tetragonal Bi2AgCa (No. 129) by r²SCAN+rVV10 => states at the Fermi level 0.44 per eV per atom
tetragonal AlIr4MgSc2 (No. 123) by r²SCAN => states at the Fermi level 0.33 per eV per atom
tetragonal Fe2ErB2 (No. 139) by r²SCAN => states at the Fermi level 0.29 per eV per atom
tetragonal Al3Sc5C4 (No. 127) by r²SCAN => states at the Fermi level 0.28 per eV per atom
cubic InRhY4 (No. 216) by r²SCAN => states at the Fermi level 0.54 per eV per atom
rhombohedral Sn4Au6CaSr3 (No. 166) by r²SCAN => states at the Fermi level 0.35 per eV per atom
monoclinic Y6PSe2S3 (No. 12) by r²SCAN => states at the Fermi level 0.37 per eV per atom
tetragonal Zn2PtIr (No. 123) by r²SCAN => states at the Fermi level 0.24 per eV per atom